Calculated properties

r2SCAN+U+rVV10 gives SrCa2MnCl8 [P2/m] an electrons per atom (filled shells, Mn 3d) of 5.2, a band centre from the valence band top (filled shells, Mn 3d) of -2.51 eV, an electrons per atom (filled shells, Cl 3p) of 5.8 and a band centre from the valence band top (filled shells, Cl 3p) of -1.84 eV. r²SCAN predicts that Zr3Fe8Ge [R3m] has an electrons per atom (filled shells, Ge 4p) of 3.2 and a band centre from the Fermi level (filled shells, Ge 4p) of -3.58 eV. r²SCAN gives marcasite-type RuP2 [Pnnm] an electrons per atom (filled shells, Ru 4d) of 7.3, a band centre from the valence band top (filled shells, Ru 4d) of -2.67 eV, an electrons per atom (filled shells, P 3p) of 3.3 and a band centre from the valence band top (filled shells, P 3p) of -3.74 eV. r²SCAN predicts that Ta2RhB2 [P4/mbm] has an electrons per atom (filled shells, Ta 5d) of 3.8, a band centre from the Fermi level (filled shells, Ta 5d) of -3.67 eV, an electrons per atom (filled shells, Rh 4d) of 8.0, a band centre from the Fermi level (filled shells, Rh 4d) of -4.00 eV, an electrons per atom (filled shells, B 2p) of 2.6 and a band centre from the Fermi level (filled shells, B 2p) of -4.56 eV. r2SCAN+rVV10 predicts that Rb3GaBi2 [Ibam] has an electrons per atom (filled shells, Rb 4p) of 6.0, a band centre from the valence band top (filled shells, Rb 4p) of -12.29 eV, an electrons per atom (filled shells, Ga 4s) of 1.2, a band centre from the valence band top (filled shells, Ga 4s) of -5.68 eV, an electrons per atom (filled shells, Ga 4p) of 2.0 and an electrons per atom (filled shells, Bi 6s) of 1.7. r2SCAN+U predicts that Mg2MnHfO6 [R3] has an electrons per atom (filled shells, Mn 3d) of 4.8, a band centre from the valence band top (filled shells, Mn 3d) of -3.58 eV, an electrons per atom (filled shells, Hf 5d) of 1.7, a band centre from the valence band top (filled shells, Hf 5d) of -3.23 eV, an electrons per atom (filled shells, O 2p) of 5.1 and a band centre from the valence band top (filled shells, O 2p) of -2.14 eV. r2SCAN+rVV10 gives C6H4BrN3O4 [P21/c] an electrons per atom (filled shells, N 2p) of 2.5, a band centre from the valence band top (filled shells, N 2p) of -7.08 eV, an electrons per atom (filled shells, Br 4p) of 5.0 and a band centre from the valence band top (filled shells, Br 4p) of -2.55 eV. r2SCAN+rVV10 gives Na3PaPu3Se8 [R-3m] an electrons per atom (filled shells, Se 4p) of 4.6 and a band centre from the valence band top (filled shells, Se 4p) of -3.09 eV. r²SCAN gives ScZr2Ni4Ge4 [Immm] an electrons per atom (filled shells, Ge 4s) of 1.4, a band centre from the Fermi level (filled shells, Ge 4s) of -9.46 eV, an electrons per atom (filled shells, Ge 4p) of 3.2 and a band centre from the Fermi level (filled shells, Ge 4p) of -3.56 eV. r2SCAN+rVV10 gives FrRb2H3 [P-3m1] an electrons per atom (filled shells, Rb 4p) of 6.0, a band centre from the valence band top (filled shells, Rb 4p) of -10.71 eV, an electrons per atom (filled shells, H 1s) of 1.6 and a band centre from the valence band top (filled shells, H 1s) of -0.68 eV. r²SCAN gives Sc2ZrAl [I4/mmm] an electrons per atom (filled shells, Sc 3d) of 1.9, a band centre from the Fermi level (filled shells, Sc 3d) of -1.14 eV, an electrons per atom (filled shells, Zr 4d) of 3.2, a band centre from the Fermi level (filled shells, Zr 4d) of -1.30 eV, an electrons per atom (filled shells, Al 3p) of 2.6 and a band centre from the Fermi level (filled shells, Al 3p) of -2.04 eV. r2SCAN+rVV10 predicts that C8H7Cl2NO [P21/c] has an electrons per atom (filled shells, C 2p) of 2.7, a band centre from the valence band top (filled shells, C 2p) of -5.00 eV, an electrons per atom (filled shells, H 1s) of 0.6, a band centre from the valence band top (filled shells, H 1s) of -5.67 eV, an electrons per atom (filled shells, O 2p) of 4.7 and a band centre from the valence band top (filled shells, O 2p) of -3.07 eV. r2SCAN+U predicts that CoV2O6 [P21/c] has an electrons per atom (filled shells, Co 3d) of 7.1, a band centre from the valence band top (filled shells, Co 3d) of -2.49 eV, an electrons per atom (filled shells, V 3d) of 2.8, a band centre from the valence band top (filled shells, V 3d) of -3.98 eV, an electrons per atom (filled shells, O 2p) of 4.8 and a band centre from the valence band top (filled shells, O 2p) of -3.24 eV. r²SCAN gives La3Ga4Ge4 [P2/m] an electrons per atom (filled shells, La 5d) of 2.1, a band centre from the Fermi level (filled shells, La 5d) of -2.51 eV, an electrons per atom (filled shells, La 4f) of 0.2, a band centre from the Fermi level (filled shells, La 4f) of -1.72 eV, an electrons per atom (filled shells, Ga 4s) of 1.0 and a band centre from the Fermi level (filled shells, Ga 4s) of -7.02 eV. r2SCAN+rVV10 gives BaLaCuTeSe2 [Pnma] an electrons per atom (filled shells, Ba 5p) of 6.0, a band centre from the valence band top (filled shells, Ba 5p) of -13.09 eV, an electrons per atom (filled shells, La 5d) of 1.8, an electrons per atom (filled shells, La 4f) of 0.2, a band centre from the valence band top (filled shells, La 4f) of -1.52 eV and an electrons per atom (filled shells, Cu 3d) of 9.8. r2SCAN+rVV10 gives C20H17NO2 [P1] an electrons per atom (filled shells, N 2p) of 3.6 and a band centre from the valence band top (filled shells, N 2p) of -4.41 eV. r2SCAN+U predicts that Li2FeSnO4 [C2/c] has an electrons per atom (filled shells, Fe 3d) of 6.2, a band centre from the valence band top (filled shells, Fe 3d) of -3.18 eV, an electrons per atom (filled shells, Sn 5s) of 0.7, a band centre from the valence band top (filled shells, Sn 5s) of -7.93 eV, an electrons per atom (filled shells, Sn 5p) of 0.9 and a band centre from the valence band top (filled shells, Sn 5p) of -5.63 eV. r²SCAN predicts that AuScSnSeS2 [Cmcm] has an electrons per atom (filled shells, Au 5d) of 9.5, a band centre from the valence band top (filled shells, Au 5d) of -4.46 eV, an electrons per atom (filled shells, Sc 3d) of 1.6, an electrons per atom (filled shells, Sn 5s) of 1.8, a band centre from the valence band top (filled shells, Sn 5s) of -6.34 eV and an electrons per atom (filled shells, Sn 5p) of 1.8. r2SCAN+rVV10 gives PbSe [Cm] an electrons per atom (filled shells, Pb 6s) of 1.9, a band centre from the valence band top (filled shells, Pb 6s) of -7.28 eV, an electrons per atom (filled shells, Pb 6p) of 1.7, an electrons per atom (filled shells, Se 4p) of 4.5 and a band centre from the valence band top (filled shells, Se 4p) of -2.03 eV. r2SCAN+rVV10 predicts that hexagonal K3Bi [P63/mmc] has an electrons per atom (filled shells, K 3p) of 6.0, a band centre from the valence band top (filled shells, K 3p) of -14.80 eV, an electrons per atom (filled shells, Bi 6s) of 1.8, a band centre from the valence band top (filled shells, Bi 6s) of -8.94 eV, an electrons per atom (filled shells, Bi 6p) of 4.7 and a band centre from the valence band top (filled shells, Bi 6p) of -0.31 eV. r2SCAN+rVV10 gives C13H9ClCu2N4 [P-1] an electrons per atom (filled shells, H 1s) of 0.6, a band centre from the valence band top (filled shells, H 1s) of -7.00 eV, an electrons per atom (filled shells, Cl 3p) of 5.7 and a band centre from the valence band top (filled shells, Cl 3p) of -3.23 eV. r²SCAN gives Nb4ZnGaC2 [P-6m2] an electrons per atom (filled shells, Nb 4d) of 4.2, a band centre from the Fermi level (filled shells, Nb 4d) of -3.10 eV, an electrons per atom (filled shells, Zn 3d) of 9.9, a band centre from the Fermi level (filled shells, Zn 3d) of -6.90 eV, an electrons per atom (filled shells, Ga 4s) of 1.1 and a band centre from the Fermi level (filled shells, Ga 4s) of -6.52 eV. r²SCAN gives K2WO4 [C2/m] an electrons per atom (filled shells, K 3p) of 6.0, a band centre from the valence band top (filled shells, K 3p) of -10.99 eV, an electrons per atom (filled shells, W 5d) of 3.2, a band centre from the valence band top (filled shells, W 5d) of -3.07 eV, an electrons per atom (filled shells, O 2p) of 4.9 and a band centre from the valence band top (filled shells, O 2p) of -1.52 eV. r²SCAN gives KVO2(IO3)2 [P21/c] an electrons per atom (filled shells, O 2p) of 4.9 and a band centre from the valence band top (filled shells, O 2p) of -2.10 eV.